Simulation summary

According to r2SCAN+SOC, Ga2In2N3Sb (space group R3m, rhombohedral) (P = 4 GPa) has a mean atomic volume of 16.8 Å^3/atom.